Simulation summary

| crystal | symmetry | case | functional | remark | result |
|---|---|---|---|---|---|
| Ta$_{3}$Mo$_{4}$ | No. 166 | - | N12 | doubtful: it includes the strain energy of another functional's geometry | ΔH$_{f}$ -0.19 eV atom⁻¹ |
| (11-20) rhombohedral RbLi2YCl6 surface | R-3 | film 13.0 angstroms in thickness | optB86b-vdW | doubtful: it includes the strain energy of another functional's geometry | surface energy σ 0.33 J/m² |
| Mg$_{4}$Bi$_{3}$ | No. 220 | neutral Mg-on-Bi antisite, supercell size: 28 atoms, chemical potential limit: Bi-rich | HSE06 | doubtful: it includes the strain energy of another functional's geometry | defect formation energy 0.69 eV |
| Mn2Ga | Fmmm | - | PBEsol+DMFT | - | largest paramagnetic-state d-shell local moment at long times 3.498 μ_B; largest instantaneous d-shell magnetic moment 3.653 μ_B |
| Pb7SeTe6 | I4/mmm | neutral Te vacancy (site 3 of 3), 28-atom cell, from the pure elements | PBEsol | - | defect formation energy 1.76 eV |
| Sc2HfInC | P4/mmm | neutral Hf-on-In antisite, 30-atom cell, from the pure elements | PET-OMAD-S (machine-learned potential) | - | defect formation energy 2.95 eV |
| Sr$_{2}$CaCu$_{3}$O$_{6}$ | No. 12 | - | r2SCAN | - | ΔH$_{f}$ -1.94 eV atom⁻¹ |
| Ca$_{2}$Ir$_{2}$Ni | No. 71 | - | LDA | - | Debye temperature from elastic constants 289.3 K |
| LaScO$_{2}$Se | No. 63 | - | SevenNet-0 (machine-learned potential) | - | ΔH$_{f}$ -3.02 eV atom⁻¹ |
| ScGaAlP$_{3}$ | No. 21 | - | r²SCAN+rVV10 | doubtful: it includes the strain energy of another functional's geometry | enthalpy of mixing ΔH$_{mix}$ from the C222 end members Ga$_{2}$AlP$_{3}$ and Sc$_{2}$AlP$_{3}$ 46.42 meV/atom |
| CsPtF$_{6}$ | No. 166 | - | vdW-DF3-opt2 | doubtful: it includes the strain energy of another functional's geometry | ΔH$_{f}$ -1.83 eV atom⁻¹ |
| CaNiRuGe$_{2}$(100) surface | No. 119 | d$_{slab}$ = 8.0 Å | optB86b-vdW | - | workfunction 4.28 eV |